Simulation summary

GGA-PBEsol predicts that the (110) surface of Cd3HgSe4 (Pmn21) (11.3 Å film) has an ionization potential (IP) of 5.62 eV. r²SCAN predicts that neutral antisite Ga on the Ni sublattice (site 2 of 3) in lanthanum nickel gallium silicide La<sub>2</sub>Ni<sub>4</sub>GaSi<sub>3</sub> (P-4m2) (supercell size: 30 atoms) has a mean density of states in a window of roughly ±0.4 eV centred on E<sub>F</sub> of 0.584 states/eV per atom. GGA-PBEsol predicts that the (10-10) surface of CaCu2Al (P63/mmc) (7.3 Å film) has a workfunction of 3.20 eV. r2SCAN+rVV10 gives a neutral Zr vacancy (site 2 of 2) in Zr2Ta2WC5 (Cm) (30-atom cell) a mean density of states in a window of roughly ±0.4 eV centred on E<sub>F</sub> of 0.238 states/eV per atom. WC gives TiAl<sub>4</sub> intermetallic (I4/m) (remark: doubtful: it includes the strain energy of another functional's geometry) a heat of formation of -0.22 eV atom⁻¹. GGA-PBEsol predicts that a neutral missing O atom in In<sub>2</sub>La<sub>6</sub>NO (Fm-3m) (supercell size: 40 atoms) has a mean density of states in a window of roughly ±0.4 eV centred on E<sub>F</sub> of 0.685 states/eV per atom. GGA-PBEsol predicts that the (010) facet of potassium gold selenide KAuSe (Cmcm) (8.1 Å slab) has a γ<sub>surf</sub> of 0.19 J/m². r²SCAN predicts that TaMnRuGa intermetallic (F-43m) has a lattice parameter a of 6.071 Å. mBEEF predicts that the (010) facet of strontium platinum arsenide SrPt<sub>2</sub>As<sub>2</sub> (P2<sub>1</sub>/c) (6.7 Å slab) has a mean density of states in a window of roughly ±0.4 eV centred on E<sub>F</sub> of 0.557 states/eV per atom. r²SCAN predicts that neutral antisite Al on the La sublattice in lanthanum aluminum oxide La<sub>6</sub>Al<sub>2</sub>O (Fm-3m) (supercell size: 36 atoms) has a mean density of states in a window of roughly ±0.4 eV centred on E<sub>F</sub> of 0.932 states/eV per atom. GGA-PBEsol gives a neutral missing O atom in Cd<sub>2</sub>OTe (I-42d) (32-atom supercell, referenced to the pure elements) a formation energy E<sub>f</sub> of 2.73 eV. HSE06 gives the zirconium vanadium bismuth carbide Zr<sub>12</sub>V<sub>11</sub>BiC<sub>4</sub> (R3m) a mean density of states in a window of roughly ±0.4 eV centred on E<sub>F</sub> of 0.816 states/eV per atom. HSE06 predicts that Pb<sub>5</sub>SnSeS<sub>5</sub> (Pm) has a heat of formation of -0.52 eV atom⁻¹. HSE06 predicts that Fe2RhPd (P4/mmm) has a largest local magnetic moment (spin contribution) of 3.701 μB. GGA-PBEsol gives the (11-20) facet of LaNiCuGa intermetallic (R3m) (4.2 Å slab) a γ<sub>surf</sub> of 1.35 J/m². HSE06 predicts that the (001) surface of Hf2Pt3 (I4/mmm) (7.3 Å film) has a calculated energy band gap of 0.00 eV.